* C (Fd-3m), Be on C's site next to O on C's site, charge -1, spin 1/2, about Cs symmetry, nucleus: C with 4 C at 1.48 to 1.55 Å, 1.48 Å from the atom with the most spin, mean of 2 alike: DFT-HSE06 principal ¹³C hyperfine value (smallest in size) -26.5 MHz, principal ¹³C hyperfine value (middle in size) -28.9 MHz, principal ¹³C hyperfine value (largest in size) -30.3 MHz, core-polarization part of the isotropic ¹³C hyperfine coupling 3.47 MHz